First-principles data

Task: estimate the DD-RSH-CAM result for As incorporated on the S sublattice (As$_{\mathrm{S}}$) in hawleyite (CdS) (remark: a further charge may be stable; this method missed its lab check).
Answer: highest stable defect charge state 5 e and lowest value of q among the stable charge states -1 e

Task: estimate the HSE result for B incorporated on the Te sublattice (B$_{\mathrm{Te}}$) in rhombohedral Sb$_{2}$Te$_{3}$ [R$\bar{3}$m] (at the 6c position, 3 × Sb at ⟨d⟩ = 3.00 Å) (remark: a charge may not be stable; a further charge may be stable; this method missed its lab check).
Answer: highest stable defect charge state -1 e and lowest value of q among the stable charge states -3 e

Q: What does HSE give for Nb on W's site in 2H-WSe2 [P63/mmc] (remark: this method missed its lab check)?
A: The highest stable defect charge state is 0.00 e and the lowest value of q among the stable charge states is -1 e.

Task: estimate the r²SCAN with HSE06 band edges result for Ge on Ti's site in rhombohedral BaTiO3 [R3m] (remark: a further charge may be stable).
Answer: highest stable defect charge state 2 e and lowest value of q among the stable charge states 0.00 e

Q: What does DD-RSH-CAM give for Bi on In's site in zinc-blende InAs [F-43m] (remark: a charge may not be stable; a lower state may be missing; a further charge may be stable; this method missed its lab check)?
A: The highest stable defect charge state is 2 e.

Task: estimate the DD-RSH-CAM result for Co incorporated on the Ga sublattice (Co$_{\mathrm{Ga}}$) in monoclinic ordered Ga$_{0.125}$Al$_{0.875}$N [Cm] (atomically ordered alloy) (remark: this method missed its lab check).
Answer: highest stable defect charge state 1 e and lowest value of q among the stable charge states -1 e

Task: estimate the r²SCAN+rVV10 with HSE06 band edges result for interstitial Ta (Ta$_{\mathrm{i}}$) in monoclinic As$_{2}$Se$_{3}$ [P2$_{1}$/c] (remark: a lower state may be missing; a charge may not be stable; a further charge may be stable).
Answer: highest stable defect charge state 4 e and lowest value of q among the stable charge states -2 e

Q: What does HSE give for Sc incorporated on the Si sublattice (Sc$_{\mathrm{Si}}$) in 4H-SiC (Wyckoff 2a site, 4-fold coordinated by C, mean neighbour distance 1.88 Å) (remark: a further charge may be stable; not checked against measurements)?
A: The highest stable defect charge state is 0.00 e and the lowest value of q among the stable charge states is -1 e.

Task: estimate the DD-RSH-CAM result for P on Zr's site in HfZrO4 [P21] (an ordered alloy) (remark: this method missed its lab check).
Answer: highest stable defect charge state 1 e and lowest value of q among the stable charge states -1 e

Q: What does r²SCAN with HSE06 band edges give for As incorporated on the Ta sublattice (As$_{\mathrm{Ta}}$) in LiNbO3-type LiTaO$_{3}$ (remark: a further charge may be stable)?
A: The highest stable defect charge state is 1 e and the lowest value of q among the stable charge states is -2 e.

Task: estimate the DD-RSH-CAM result for Ge on Sb's site in AlSb [F-43m] (remark: this method missed its lab check).
Answer: highest stable defect charge state 0.00 e and lowest value of q among the stable charge states -1 e

Task: estimate the DD-RSH-CAM result for Si incorporated on the Se sublattice (Si$_{\mathrm{Se}}$) in wurtzite CdSe [P6$_{3}$mc] (remark: a further charge may be stable).
Answer: highest stable defect charge state 4 e and lowest value of q among the stable charge states -1 e

Q: What does DD-RSH-CAM give for interstitial Ti (Ti$_{\mathrm{i}}$) in ZB InP (remark: a lower state may be missing; a charge may not be stable; a further charge may be stable; this method missed its lab check)?
A: The highest stable defect charge state is 4 e.

Task: estimate the r²SCAN with HSE06 band edges result for Rh incorporated on the Ga sublattice (Rh$_{\mathrm{Ga}}$) in zinc-blende GaAs [F$\bar{4}$3m].
Answer: highest stable defect charge state 1 e

Task: estimate the r²SCAN with HSE06 band edges result for interstitial Pt (Pt$_{\mathrm{i}}$) in wurtzite ZnO [P6$_{3}$mc] (remark: a further charge may be stable; a lower state may be missing).
Answer: highest stable defect charge state 4 e and lowest value of q among the stable charge states 2 e

Q: What does DD-RSH-CAM give for La on Ga's site in ZnInGaO4 [R3m]?
A: The highest stable defect charge state is 1 e and the lowest value of q among the stable charge states is 0.00 e.

Q: What does DD-RSH-CAM give for interstitial Mg (Mg$_{\mathrm{i}}$) in diamond (C) (remark: the carriers may be the host's own; a lower state may be missing; a further charge may be stable; this method missed its lab check)?
A: The highest stable defect charge state is 2 e and the lowest value of q among the stable charge states is 0.00 e.

Q: What does r²SCAN with HSE06 band edges give for Mo on Ti's site in tetragonal PbTiO3 [P4mm] (remark: a further charge may be stable)?
A: The highest stable defect charge state is 2 e and the lowest value of q among the stable charge states is 0.00 e.

Q: What does r²SCAN with HSE06 band edges give for interstitial Zn (Zn$_{\mathrm{i}}$) in corundum-type Ga$_{2}$O$_{3}$ (remark: a further charge may be stable; a lower state may be missing)?
A: The highest stable defect charge state is 2 e and the lowest value of q among the stable charge states is 0.00 e.

Q: What does DD-RSH-CAM give for interstitial W (W$_{\mathrm{i}}$) in cubic Y$_{2}$O$_{3}$ [Ia$\bar{3}$] (remark: a lower state may be missing; a further charge may be stable; this method missed its lab check)?
A: The highest stable defect charge state is 6 e and the lowest value of q among the stable charge states is 0.00 e.

Q: What does r²SCAN with HSE06 band edges give for interstitial P in wurtzite GaN [P63mc] (remark: a lower state may be missing; the guest may have taken a host atom's site)?
A: The highest stable defect charge state is 5 e.

Q: What does HSE give for interstitial Au (Au$_{\mathrm{i}}$) in hexagonal BN (remark: a lower state may be missing; this method missed its lab check)?
A: The highest stable defect charge state is 1 e and the lowest value of q among the stable charge states is -1 e.

Task: estimate the r²SCAN with HSE06 band edges result for interstitial N (N$_{\mathrm{i}}$) in monoclinic WO$_{3}$ [P2$_{1}$/c] (remark: a lower state may be missing; a further charge may be stable).
Answer: highest stable defect charge state 3 e and lowest value of q among the stable charge states 0.00 e

Q: What does DD-RSH-CAM give for Er incorporated on the Mo sublattice (Er$_{\mathrm{Mo}}$) in 2H-MoS$_{2}$ [P6$_{3}$/mmc] (remark: this method missed its lab check)?
A: The highest stable defect charge state is 0.00 e.